Mg2La3Ga in Cmmm | DFT-PBEsol | E_form: -0.25 eV per atom
Hf2Ni8AgHg in P-4m2, 1 + 1 superlattice | DFT (LDA) | density of states N(E) averaged over approximately EF ± 0.4 eV: 0.719 states/eV per atom